Q: What does ωB97M-V/SMD//B3LYP-D4 with no outer waters give for aqueous [In(HCO3)(OH)(H2O)4]⁺ (octahedral, singlet, ligand bound by 1 O, protonated at O; ligand, in any protonation state: carbonate)?
A: The Wiberg bond order from In to the ligand's O is 0.38, the Wiberg bond order from In to hydroxide is 0.61, the lowest Wiberg bond order from In to water is 0.27 and the highest Wiberg bond order from In to water is 0.30.

Q: What does ωB97M-V/SMD//B3LYP-D4 with no outer waters give for [In(NO3)(OH)(H2O)4]+ (solvent: water) (octahedral, singlet, ligand bound by 1 O; ligand, in any protonation state: nitrate)?
A: The Wiberg bond order from In to the ligand's O is 0.33, the Wiberg bond order from In to hydroxide is 0.61, the lowest Wiberg bond order from In to water is 0.28 and the highest Wiberg bond order from In to water is 0.30.